Simulation summary

When orthorhombic Pd₅Ag₃ (space group Cmmm) (uniaxial strain ε = -0.8% along [010]) is calculated with PBEsol+DMFT, the largest lasting magnetic moment of any d shell in the paramagnetic regime is 0.070 μ_B, the maximum equal-time d-shell moment is 0.642 μ_B and the ratio of the quasiparticle effective mass to the band mass is 1.105.
When Zr3IrZnNiAl3 (space group P-6) is calculated with PBEsol+DMFT, the largest lasting magnetic moment of any d shell in the paramagnetic regime is 0.000 μ_B, the maximum equal-time d-shell moment is 0.997 μ_B and the ratio of the quasiparticle effective mass to the band mass is 1.017.
When Nb₂GaC MAX phase is calculated with PBEsol+DMFT, the largest lasting magnetic moment of any d shell in the paramagnetic regime is 0.068 μ_B, the maximum equal-time d-shell moment is 1.694 μ_B and the ratio of the quasiparticle effective mass to the band mass is 1.082.
We ran PBEsol+DMFT on orthorhombic VNi₂ (space group Cmcm) and found that its largest lasting magnetic moment of any d shell in the paramagnetic regime is 0.444 μ_B, its maximum equal-time d-shell moment is 1.933 μ_B and its ratio of the quasiparticle effective mass to the band mass is 1.551.
We ran PBEsol+DMFT on tetragonal CrRh₂Sn (space group I4/mmm) (+2% [110] uniaxial strain, lateral dimensions fixed) and found that its largest lasting magnetic moment of any d shell in the paramagnetic regime is 3.618 μ_B and its maximum equal-time d-shell moment is 3.833 μ_B.
When trigonal CsNaMoCl₆ (space group P312) is calculated with PBEsol+DMFT, the largest lasting magnetic moment of any d shell in the paramagnetic regime is 1.859 μ_B and the maximum equal-time d-shell moment is 2.253 μ_B.
We ran PBEsol+DMFT on Ni2PdS4 (space group Cmmm) (at 6 GPa) and found that its largest lasting magnetic moment of any d shell in the paramagnetic regime is 0.221 μ_B, its maximum equal-time d-shell moment is 1.105 μ_B and its ratio of the quasiparticle effective mass to the band mass is 1.409.
We ran PBEsol+DMFT on orthorhombic Mn₂C (space group Pnnm) and found that its largest lasting magnetic moment of any d shell in the paramagnetic regime is 2.087 μ_B and its maximum equal-time d-shell moment is 2.738 μ_B.
We ran PBEsol+DMFT on tetragonal Cs₂MoOBr₅ (space group I4mm) and found that its largest lasting magnetic moment of any d shell in the paramagnetic regime is 0.945 μ_B and its maximum equal-time d-shell moment is 1.766 μ_B.
When hexagonal Zr₃CuPd₂Al₃ (space group P6̄2m) is calculated with PBEsol+DMFT, the largest lasting magnetic moment of any d shell in the paramagnetic regime is 0.021 μ_B, the maximum equal-time d-shell moment is 0.828 μ_B and the ratio of the quasiparticle effective mass to the band mass is 1.006.
We ran PBEsol+DMFT on Ti3C2Ge (space group P63/mmc) and found that its largest lasting magnetic moment of any d shell in the paramagnetic regime is 0.058 μ_B, its maximum equal-time d-shell moment is 1.546 μ_B and its ratio of the quasiparticle effective mass to the band mass is 1.093.
We ran PBEsol+DMFT on tetragonal TiCo₂Pt (space group P4/mmm) (under biaxial strain of -0.75% in the (001) plane) and found that its largest lasting magnetic moment of any d shell in the paramagnetic regime is 0.436 μ_B, its maximum equal-time d-shell moment is 1.595 μ_B and its ratio of the quasiparticle effective mass to the band mass is 1.727.
When MnP-type NiSi is calculated with PBEsol+DMFT, the largest lasting magnetic moment of any d shell in the paramagnetic regime is 0.000 μ_B, the maximum equal-time d-shell moment is 0.973 μ_B and the ratio of the quasiparticle effective mass to the band mass is 1.106.
When Ni2PtFe (space group P4/mmm) is calculated with PBEsol+DMFT, the largest lasting magnetic moment of any d shell in the paramagnetic regime is 2.699 μ_B and the maximum equal-time d-shell moment is 2.880 μ_B.
When tetragonal ordered Co₂Ge₀.₅Si₀.₅ (space group P4/mmm) is calculated with PBEsol+DMFT, the largest lasting magnetic moment of any d shell in the paramagnetic regime is 0.313 μ_B, the maximum equal-time d-shell moment is 1.406 μ_B and the ratio of the quasiparticle effective mass to the band mass is 1.611.
We ran PBEsol+DMFT on tetragonal ScRhPtSn (space group I4̄m2) and found that its largest lasting magnetic moment of any d shell in the paramagnetic regime is 0.069 μ_B, its maximum equal-time d-shell moment is 1.161 μ_B and its ratio of the quasiparticle effective mass to the band mass is 1.054.
We ran PBEsol+DMFT on orthorhombic CrIn₂SbO₈ (space group Cmmm) and found that its largest lasting magnetic moment of any d shell in the paramagnetic regime is 1.128 μ_B and its maximum equal-time d-shell moment is 1.867 μ_B.
We ran PBEsol+DMFT on orthorhombic Y₂RhGe (space group Amm2) (in the Y₂AuGe lattice) and found that its largest lasting magnetic moment of any d shell in the paramagnetic regime is 0.051 μ_B, its maximum equal-time d-shell moment is 1.191 μ_B and its ratio of the quasiparticle effective mass to the band mass is 1.032.
We ran PBEsol+DMFT on RuPtO4 (space group Cmmm) (at 4 GPa) and found that its largest lasting magnetic moment of any d shell in the paramagnetic regime is 1.253 μ_B and its maximum equal-time d-shell moment is 1.836 μ_B.
When cubic VFeCoGe (space group F4̄3m) is calculated with PBEsol+DMFT, the largest lasting magnetic moment of any d shell in the paramagnetic regime is 0.724 μ_B, the maximum equal-time d-shell moment is 1.807 μ_B and the ratio of the quasiparticle effective mass to the band mass is 2.190.
We ran PBEsol+DMFT on theta-MnN (space group I4/mmm) (+2.4% biaxial strain in the (001) plane, other dimensions held) and found that its largest lasting magnetic moment of any d shell in the paramagnetic regime is 3.805 μ_B and its maximum equal-time d-shell moment is 3.966 μ_B.
We ran PBEsol+DMFT on Ti2ZrVGe2 (space group P-4m2) (-0.5% biaxial strain in the (001) plane) and found that its largest lasting magnetic moment of any d shell in the paramagnetic regime is 0.475 μ_B, its maximum equal-time d-shell moment is 1.956 μ_B and its ratio of the quasiparticle effective mass to the band mass is 1.296.
We ran PBEsol+DMFT on monoclinic MoPAs (space group C2/m) and found that its largest lasting magnetic moment of any d shell in the paramagnetic regime is 0.081 μ_B, its maximum equal-time d-shell moment is 1.730 μ_B and its ratio of the quasiparticle effective mass to the band mass is 1.085.
We ran PBEsol+DMFT on cubic CoAl₂ (space group Fm3̄m) (in the PtAl₂ lattice) and found that its largest lasting magnetic moment of any d shell in the paramagnetic regime is 0.207 μ_B, its maximum equal-time d-shell moment is 1.377 μ_B and its ratio of the quasiparticle effective mass to the band mass is 1.357.